{"compound": "O vacancy in low-density a-InGaZnO4 (density 5.53 g/cm³)", "system": "N = 168 atoms, sample 6, E_F − E_CBM = 0, with respect to ½O2", "method": "hybrid DFT (HSE06)", "remark": "a learned potential made the glass; not checked against measurements", "ΔE_f(min) + ΔE_m(long-range) for charge state +2 [eV]": 3.73}